| formula | space group | system | method | remark | result |
|---|---|---|---|---|---|
| indium gallium zinc oxide | P2/m, No. 10 | W–Zn defect pair (W<sub>In</sub>–Zn<sub>Ga</sub>), Ga and Zn ordered in rows, charge +1, spin 1/2, on the In site with 6 O at a mean 2.19 Å, about C1 symmetry, nucleus: Ga with 5 O at 1.86 to 2.12 Å, 3.64 Å from the atom with the most spin | PBEsol on HSE06 geometries | the isotropic part lacks core polarization | ⁶⁹Ga isotropic hyperfine coupling 29.7 MHz; dipolar hyperfine coupling T(⁶⁹Ga) (A∥ = A<sub>iso</sub> + 2T) 1.31 MHz |
| second transition state in the aqueous cleavage of the Si-O bond of Si(OH)2-O in the ring Si(OH)2O(SiH2O)3 (a cluster model of SiO2) by H2F3⁻ | - | 3 further explicit waters, etchant at 1 mol/L, associative path; at this point: Si-O breaks and H transfer | ωB97M-V/SMD//B3LYP-D4 | - | Si–O(leaving group) Wiberg bond index 0.36; IAO partial charge of the central Si 1.92 e; IAO charge q(O) of the leaving atom -0.92 e |
| H-terminated 4H-SiC(000-1) (one H per surface C atom) | - | etch step (*Si)3CH + HCl(g) → (*Si)3CCl + H2(g) (HCl replacing H), A<sub>cell</sub> = 0.98 nm² | RPBE//r2SCAN+rVV10 | not checked against measurements; on the hexagonally stacked one of this polytype's two terraces | energy of adsorption before reaction (negative = favourable) 0.07 eV; E(separated products) − E(separated reactants) 0.96 eV; ΔE (separated reactants → adsorbed products) 0.97 eV; E<sub>des</sub> of the gaseous product -0.02 eV |
| tantalum(III) nitride | P-6m2, No. 187 | substitutional In on the N site (In<sub>N</sub>), rich limits from the elemental reference phases or the onset of spontaneous vacancy formation, neglecting secondary compound phases | RPBE on r2SCAN geometries | not checked against measurements; may not be converged with the cell's size | In impurity formation energy in the Ta-rich limit, referenced to bulk In 10.73 eV; In impurity formation energy in the N-rich limit, referenced to bulk In 12.62 eV |
| interstitial H near the interface of SiO2 on relaxed Si0.75Ge0.25(001) | - | 5.8 Å into the amorphous SiO2 from interface 2, bonded to 1 O at charge +1, bonded to 1 Si at charge -1, Fermi level at the VBM of Si0.75Ge0.25, against H2 molecules | HSE06 | one site in one model; not checked against measurements | formation energy, charge state 0 2.41 eV |
| GaN(10-10) with one NH<sub>2</sub> on each top Ga and one H on each top N, after adsorption of 6.1 HCl per nm² | - | reaction HCl(g) → HCl(surface, split or whole), 0.99 nm² slab cell | r2SCAN+rVV10 | not checked against measurements | ΔE<sub>r</sub> averaged over coverage from 0 to this value -1.53 eV; mean differential reaction energy over the coverage step from 4.1 per nm² to this coverage -1.08 eV |
| wurtzite aluminium nitride | P6<sub>3</sub>mc, No. 186 | Mg–H defect pair (Mg<sub>Al</sub>–H<sub>i</sub>), charge +1, spin 1/2, about Cs symmetry, nucleus: N with 4 Al at 1.88 to 1.90 Å, 2.93 Å from the atom with the most spin | PBEsol on HSE06 geometries | - | ¹⁴N isotropic hyperfine coupling constant 1.28 MHz; ¹⁴N anisotropic hyperfine constant b (A∥ = a + 2b) 2.97 MHz; e²Qq/h (¹⁴N) 0.32 MHz; Voronoi atomic spin population ρ 0.057 electrons |
| the transition state for diffusion of F into the Al-terminated γ-TiAl(110) surface | - | indices of the four-atom cell, the most weakly bound atom of an adsorbed layer of 10.2 F atoms/nm² (7 per cell), with the others left on the surface, between its most stable site up to 2.15 Å deep and that 2.15 to 5 Å deep | rev-vdW-DF2 | a whole plane shifted sideways, so it may depend on the slab's size | perpendicular height of fluorine measured from the outermost atoms of the clean surface -1.87 Å; F–Al nearest-neighbour distance 1.83 Å; F–Ti nearest-neighbour distance 2.00 Å; shortest distance from this fluorine atom to another fluorine atom of the layer 3.58 Å; atoms-in-molecules (AIM) charge of fluorine -0.99 e |
| shorted Hf<sub>0.5</sub>Zr<sub>0.5</sub>O<sub>2</sub> FeCAP (Pca21 phase, (001) orientation) with RuAl(110) on both sides | - | N = 8 cation planes, ordered alloy, CsCl-type RuAl electrodes strained to the film, abrupt, single domain, P zero in cubic fluorite, 1/2 extra F per outermost cation at the top interface, P pointing away from the bottom interface | r2SCAN+rVV10 | not checked against measurements | out-of-plane electric field E<sub>film</sub> (negative if opposed to the polarization P) 2.7 MV/cm |
| beta-trisilicon tetranitride | - | O–H defect pair (O<sub>N</sub>–H<sub>i</sub>), 3-coordinate N site, mean N–Si bond length 1.74 Å, spin-only moments 1 μB (charge -1) and 0 μB (charge -2), charge -1 in a higher-lying local minimum | r2SCAN | one charge is never the lowest (negative U); it has rearranged away from the named sites; the pair isn't bound at some charges; one vibration describes it poorly; such barriers missed their lab check, and real ones can be far lower | ΔE<sub>b</sub> for electron capture, q = -1 (classical, from potential energy curves along the configuration coordinate) 0.09 eV; Marcus-theory energy barrier to electron capture, initial charge -1 0.01 eV; E<sub>b</sub>,p (classical, CC diagram, q = -2 before capture) 1.47 eV; hole capture barrier from Marcus theory (initial charge state -2) 0.32 eV |
| gas-phase dissociation YEt2(OH) → YEt(OH) + C2H5 | - | - | PBE0-D3(BJ)//ωB97X-D3(BJ) | not checked against measurements | bond strength (BDE, 0 K) 2.56 eV |
| Ge(100)-(2×1), with one Cl on each dimer atom, after replacing 6.3 Cl per nm² by F | - | removal of one surface atom as GeF(g), 1.28 nm² cell | RPBE//r2SCAN+rVV10 | not checked against measurements; an upper bound | ΔE<sub>rem</sub> (minimum over sites found, any ligands supplied by the surface) 3.06 eV |
| hydroxylated bixbyite-phase In<sub>2</sub>O<sub>3</sub>(111) with 3.4 × 10¹⁴ bridging OH per cm² | - | band of the O-H stretch of hydrogen-bonded OH bonded to three In (one mode per cell) at the reacting site after the step O-H* + HfCl4 → O-HfCl3* + HCl, 1.8 nm² per periodic cell | r2SCAN+rVV10 | the product may have lower forms | average length of the stretching bonds 0.975 Å; Cartesian interatomic force constant along the bond 43.8 eV/Å²; d(H···Cl) 2.26 Å |
| niobium trialuminide | I4/mmm, No. 139 | B bound to the Nb vacancy, B coordinated by 4 Al and 1 Nb | r2SCAN | not checked against measurements; a site further from the vacancy may bind it more | binding energy of interstitial boron to the vacancy excluding ZPE (positive for attraction) -0.24 eV; binding energy E<sub>b</sub> between the vacancy and the B interstitial (zero-point vibrations included, positive if binding is favourable) -0.20 eV |
| metallic silver | Fm-3m, No. 225 | Mg substituting for Ag at the (111) coherent twin boundary | r2SCAN (VASP) | this method missed its lab check | change in fault energy per 1% of sites, estimated for a dilute random solid solution -0.5 mJ/m² |
| reconstructed clean m-HfO<sub>2</sub>(001) surface, subsequently with O exchanged for 2 F (5.7 per nm²) | - | recoil ejection of HfF from the surface, outward-normal kick to HfF (3× Hf-O, 3× Hf-F surface bonds, Hf at −1.69 Å relative to the highest atom), 1.06 nm² cell area, 0 K, one trajectory, 12.41 eV recoil, fragment comprising the kicked atoms and ligands that remained bound to them, less any that dissociated | r2SCAN molecular dynamics | may be off, as the trajectory didn't conserve energy well | sphere-integrated spin magnetization of the escaping fragment at 15.74 fs 0.00 μB; sphere-integrated spin magnetization of the escaping fragment at 32.63 fs 0.00 μB; sphere-integrated spin magnetization of the escaping fragment at 49.09 fs 0.00 μB; sphere-integrated spin magnetization of the escaping fragment at 69.67 fs 0.00 μB; sphere-integrated spin magnetization of the escaping fragment at 99.67 fs 0.00 μB; sphere-integrated spin magnetization of the escaping fragment at 138.33 fs 0.00 μB |
| clean rutile SnO<sub>2</sub>(110) slab | - | ordered monolayer of the amine C12H27N (R-NH2 → RNH2*, R = dodecyl), 3.11 × 10¹⁴ molecules/cm², 2 per cell | rev-vdW-DF2 | not checked against measurements; sensitive to the slab's thickness | SAM formation energy per molecule vs the unfunctionalized surface and gas-phase precursor (negative if exothermic) -2.66 eV; area-normalised energy of reaction between the uncoated substrate and the vapour (negative when exothermic) -8.3 eV/nm² |
| the reaction HfCpCl3* → HfCpCl2* + Cl* on Si-terminated HfSi(210) (axes b < c < a) | - | - | harmonic transition-state theory on r2SCAN+rVV10//rev-vdW-DF2 | the same calculation in rev-vdW-DF2 missed its lab check on barriers | decadic logarithm of the forward rate coefficient in s⁻¹ at 200 °C 8.1; decadic logarithm of the forward rate coefficient in s⁻¹ at 300 °C 8.9; decadic logarithm of the forward rate coefficient in s⁻¹ at 400 °C 9.5; log10 of the reverse reaction rate per site in s⁻¹ at unit coverages and 300 °C 4.7; log10 of the reactive sticking coefficient at 300 °C 0.0 |
| pristine C54 TiSi<sub>2</sub>(001) | - | surface Ti atom (bonded to 6 Si, and to O of the adsorbate; 0.1 Å below the adsorbate-free surface's top heavy atom) beside reacted Mo(CO)6 (split into C6MoO5 (on Si and Ti) and O (on Si and Ti)), adsorbed at an areal density of 0.64/nm² | r2SCAN+rVV10 | the thin slab distorts; the surface is metastable, as it has a lower form; other products may be lower | d<sub>min</sub>(Ti–Si) 2.52 Å; largest bonded Ti–Si distance 2.97 Å; interatomic distance of the Ti-O bond (substrate to adsorbate) 2.17 Å |
| the reaction SiH2I2* → SiH2I* + I* on Ru/Si-terminated CsCl-type RuSi(110) precovered with 14.4 Si per nm² | - | 0.97 nm² cell | optB88-vdW//rev-vdW-DF2 | the same calculation in rev-vdW-DF2 missed its lab check on clean surfaces' barriers | E<sub>a</sub> from the adsorbed reactant 0.69 eV; E<sub>a</sub>,app (from the gas-phase reactant) 0.03 eV |
| isolated W adatom on strained Cu(100) (in-plane ε<sub>xx</sub> = ε<sub>yy</sub> = −3%) | - | - | PBEsol | not checked against measurements; the adatom is metastable, as it's lower once it enters or rearranges the surface; functionals disagree on its spin | lowest hopping diffusion barrier 0.756 eV; adatom–surface atom exchange barrier, E<sub>ex</sub> 0.634 eV |
| In_Ta substitutional defect in amorphous Ta<sub>50</sub>C<sub>25</sub>N<sub>25</sub> | - | arithmetic mean over sites | PBEsol on r2SCAN geometries | not checked against measurements; a learned potential made the glass; only 1 site gave a value; sites were chosen for an easy hop of the host's atom | vacancy binding energy, E<sub>b</sub>, with a neighbouring Ta vacancy (positive if attractive) 0.62 eV; energy barrier for hopping into an adjacent Ta vacancy 0.19 eV; activation energy of the vacancy hop relative to that of Ta itself (difference in barriers minus vacancy binding) -2.21 eV |
| thermal ALD of CuAl2 on Al/Cu-terminated θ-CuAl2(101) from Cu(hfac)2, then AlH(CH3)2 | - | doses: 10 Pa for 2 s then 100 Pa for 10 s, with 5 s purges, hfac: hexafluoroacetylacetonate | a mean-field microkinetic model on optB88-vdW//rev-vdW-DF2 (worse than guessing on published processes) | this model missed its lab check; the precursor already loosens a ligand as it lands; the model has no sink for the precursor's carbon, so any that stays limits growth; saturation is unsure, as dense layers rebuild the surface; no growth of CuAl2, with solid AlF3 favoured; that may be false, as this functional puts deposition too far uphill; the co-reactant alone keeps depositing its own metal | net Al loading per cycle at T = 100 °C 0.00 atoms/nm²; net Cu loading per cycle at T = 100 °C 0.00 atoms/nm² |
| initially bare Si(100), with buckled dimers (p(2×2)), after adding 13.5 F per nm² | - | one impact of a neutral 35 eV Ar atom, incident along the normal, on a line that passes 0.72 Å from F 1.0 Å above the top and 1.81 Å from Si 0.2 Å below the top, slab at 0 K, at the moment of the greatest force on the projectile | r2SCAN+rVV10 on r2SCAN geometries | not checked against measurements; one trajectory, not a mean | P.E. w.r.t. the resting slab and a non-interacting projectile 11.54 eV |